{"formula": "native oxide of tungsten, modeled as amorphous WO₃ with 4.1 OH per nm²", "case": "reaction aniline → C6H7N(H)* (in which the surface's O-H bond parts, with what it took from the surface in brackets), in-plane cell area 1.46 nm², pressure of the gas 10 Pa", "xc": "transition-state theory on ωB97M-V//r2SCAN+rVV10", "remark": "r2SCAN+rVV10 missed its lab check on sticking probabilities; no saddle was found; one patch of a glass that a learned potential made", "log10 of the gross forward rate per site in s⁻¹ at 250 °C, not corrected for the reverse reaction": 4.4}
{"formula": "amorphous InGaZnO₄ surface with an OH density of 6.9 nm⁻²", "case": "reaction MoO2Cl2 → MoO2Cl* + Cl* at a full inhibitor layer of (dimethylamino)trimethylsilane (bound by SiMe3(NMe2) + H* → SiC3H9* + C2H7N; 3.4 per nm²), less one molecule per cell,, in-plane cell area 1.16 nm², pressure of the gas 10 Pa", "xc": "transition-state theory on optB88-vdW//r2SCAN+rVV10", "remark": "not checked against measurements; one patch of a glass that a learned potential made; the slab has a lower form; with estimated vibrations", "log10 of the gross forward rate per site in s⁻¹ at 400 °C, not corrected for the reverse reaction": 4.2}
{"formula": "amorphous Ta₂O₅ surface with an OH density of 4.7 nm⁻²", "case": "reaction BuPO3H2 → PC4H10O3* + H* (BuPO3H2 = butylphosphonic acid), in-plane cell area 1.27 nm², pressure of the gas 10 Pa", "xc": "transition-state theory on ωB97M-V//r2SCAN+rVV10", "remark": "r2SCAN+rVV10 missed its lab check on sticking probabilities; a higher saddle may lie on the way; no saddle was found; one patch of a glass that a learned potential made; the slab has a lower form", "log10 of the gross forward rate per site in s⁻¹ at 250 °C, not corrected for the reverse reaction": 4.3}
{"formula": "pristine TiN(100)", "case": "reaction MoF6 → MoF5* + F* at a full inhibitor layer of 3-hexyne (bound by hexyne → C6H9* + ½ H2; 2.8 per nm²), in-plane cell area 1.78 nm², pressure of the gas 10 Pa", "xc": "transition-state theory on rev-vdW-DF2//r2SCAN+rVV10", "remark": "not checked against measurements; its electronic state is in doubt; no saddle was found; the products lie above the transition state; with estimated vibrations", "log10 of the gross forward rate per site in s⁻¹ at 400 °C, not corrected for the reverse reaction": 4.1}
{"formula": "amorphous MoO3 with 4.1 OH per nm² (a model of molybdenum's native oxide)", "case": "reaction MoCl5 → MoCl4* + Cl* at a full inhibitor layer of 3-hexyne (bound by hexyne + H* → C6H11*; 2.7 per nm²), 1.46 nm² cell, gas at 10 Pa", "xc": "transition-state theory on r2SCAN+rVV10", "remark": "not checked against measurements; an unconfirmed saddle; may be too low, as electrons probably enter the slab's coarsely sampled conduction band; one patch of a glass that a learned potential made; with estimated vibrations", "log10 of the gross forward rate per site in s⁻¹ at 400 °C, not corrected for the reverse reaction": 4.0}
{"formula": "bare (0001) face of ruthenium", "case": "reaction HfI4 → HfI3* + I* at a full inhibitor layer of acetylacetone (enol) (bound by Hacac → C5H7O2* + ½ H2; 2.5 per nm²), in-plane cell area 1.57 nm², pressure of the gas 10 Pa", "xc": "transition-state theory on r2SCAN+rVV10", "remark": "not checked against measurements; from a constrained structure, not a true saddle; the inhibitors move aside, over an unknown barrier; with estimated vibrations", "log10 of the gross forward rate per site in s⁻¹ at 250 °C, not corrected for the reverse reaction": 3.9}
{"formula": "(2×1) oxygen-covered W(110) surface (½ ML in threefold sites)", "case": "reaction HfCp(NMe2)3 → Hf(C5H5)(NMe2)2* + NMe2* (HfCp(NMe2)3 = (cyclopentadienyl)tris(dimethylamido)hafnium), in-plane cell area 1.13 nm², pressure of the gas 10 Pa", "xc": "transition-state theory on optB88-vdW//r2SCAN+rVV10", "remark": "r2SCAN+rVV10 missed its lab check on sticking probabilities; crowded by its periodic images; no saddle was found", "log10 of the gross forward rate per site in s⁻¹ at 250 °C, not corrected for the reverse reaction": 4.1}
{"formula": "bare (110) face of molybdenum", "case": "reaction MoO2Cl2 → MoO2Cl* + Cl* at a full inhibitor layer of C6H6 (bound by C6H6 → C6H5* + ½ H2; 2.6 per nm²), less one molecule per cell,, in-plane cell area 1.54 nm², pressure of the gas 10 Pa", "xc": "transition-state theory on rev-vdW-DF2//r2SCAN+rVV10", "remark": "not checked against measurements; with estimated vibrations", "log10 of the gross forward rate per site in s⁻¹ at 400 °C, not corrected for the reverse reaction": 4.2}
{"formula": "silicon (100) surface, 2×1 dimer reconstruction, with one hydrogen atom on each dimer atom", "case": "reaction Si-H* + Mo(PhEt)2 → Si-Mo(PhEt)(PhEt·H)* (Mo(PhEt)2 = bis(ethylbenzene)molybdenum), in-plane cell area 1.18 nm², pressure of the gas 10 Pa", "xc": "transition-state theory on HSE06-D3(BJ)//r2SCAN+rVV10", "remark": "r2SCAN+rVV10 missed its lab check on sticking probabilities; a lower path may exist; a structure isn't fully relaxed; an electron probably moves on adsorption; crowded by its periodic images; the saddle may be that of another motion", "log10 of the gross forward rate per site in s⁻¹ at 250 °C, not corrected for the reverse reaction": -8.0}
{"formula": "amorphous Al₂O₃ surface with an OH density of 7.2 nm⁻²", "case": "reaction O-H* + IiPr → O* and (IiPr·H)* (IiPr = 1,3-diisopropylimidazol-2-ylidene), in-plane cell area 2.22 nm², pressure of the gas 10 Pa", "xc": "transition-state theory on rev-vdW-DF2//r2SCAN+rVV10", "remark": "this method missed its lab check on sticking probabilities; no saddle was found; one patch of a glass that a learned potential made; the path is probably at a poor site; the slab has a lower form", "log10 of the gross forward rate per site in s⁻¹ at 250 °C, not corrected for the reverse reaction": 4.3}
{"formula": "amorphous SiO₂ surface with an OH density of 4.1 nm⁻²", "case": "reaction O-H* + Ta(NtBu)(NMe2)3 → O-Ta(NHtBu)(NMe2)3* (Ta(NtBu)(NMe2)3 = (tert-butylimido)tris(dimethylamido)tantalum), in-plane cell area 1.45 nm², pressure of the gas 10 Pa", "xc": "transition-state theory on rev-vdW-DF2//r2SCAN+rVV10", "remark": "this method missed its lab check on sticking probabilities; no saddle was found; one patch of a glass that a learned potential made; the reference surface relaxed to a lower form; the slab has a lower form", "log10 of the gross forward rate per site in s⁻¹ at 250 °C, not corrected for the reverse reaction": 4.1}
{"formula": "amorphous HfO₂ surface with an OH density of 6.7 nm⁻²", "case": "reaction PhPO3H2 → C6H6O3P* + H* (by O-H scission; PhPO3H2 = phenylphosphonic acid), in-plane cell area 1.19 nm², pressure of the gas 10 Pa", "xc": "transition-state theory on rev-vdW-DF2//r2SCAN+rVV10", "remark": "this method missed its lab check on sticking probabilities; no saddle was found; one patch of a glass that a learned potential made", "log10 of the gross forward rate per site in s⁻¹ at 250 °C, not corrected for the reverse reaction": 4.3}
{"formula": "OH-terminated disordered RuO₂ layer on Ru(0001) at 3.8 OH/nm², modelling native ruthenium oxide", "case": "reaction HfCl4 → HfCl3* + Cl* at a full inhibitor layer of bis(dimethylamino)dimethylsilane (bound by SiMe2(NMe2)2 + H* → SiC4H12N* + C2H7N; 1.9 per nm²), in-plane cell area 1.57 nm², pressure of the gas 10 Pa", "xc": "transition-state theory on optB88-vdW//r2SCAN+rVV10", "remark": "not checked against measurements; its electronic state is in doubt; one patch of a glass that a learned potential made; with estimated vibrations", "log10 of the gross forward rate per site in s⁻¹ at 250 °C, not corrected for the reverse reaction": 4.1}
{"formula": "AlN(0001) with 3/4 ML NH₂ and 1/4 ML NH₃ on the top-layer Al atoms", "case": "reaction BuPO3H2 → PC4H10O3* + H* (BuPO3H2 = butylphosphonic acid), in-plane cell area 1.00 nm², pressure of the gas 10 Pa", "xc": "transition-state theory on r2SCAN+rVV10", "remark": "this method missed its lab check on sticking probabilities; no saddle was found; the polar slab has an unscreened field", "log10 of the gross forward rate per site in s⁻¹ at 250 °C, not corrected for the reverse reaction": 4.3}
{"formula": "clean C54-TiSi₂(001)", "case": "reaction MoO2Cl2 → MoOCl2* + O* at a full inhibitor layer of butanal (bound by butanal → C4H7O* + H*; 3.8 per nm²), in-plane cell area 1.57 nm², pressure of the gas 10 Pa", "xc": "transition-state theory on optB88-vdW//r2SCAN+rVV10", "remark": "not checked against measurements; other bonds change too; the inhibitors move aside, over an unknown barrier; the slab has a lower form; with estimated vibrations", "log10 of the gross forward rate per site in s⁻¹ at 400 °C, not corrected for the reverse reaction": 4.2}
{"formula": "bare (0001) face of cobalt", "case": "reaction MoO2Cl2 → MoO2Cl* + Cl* at a full inhibitor layer of ethanol (bound by EtOH → C2H5O* + ½ H2; 5.4 per nm²), less one molecule per cell,, in-plane cell area 1.47 nm², pressure of the gas 10 Pa", "xc": "transition-state theory on rev-vdW-DF2//r2SCAN+rVV10", "remark": "not checked against measurements; a higher saddle may lie on the way; the reference layer relaxed to a lower form; with estimated vibrations", "log10 of the gross forward rate per site in s⁻¹ at 400 °C, not corrected for the reverse reaction": 4.2}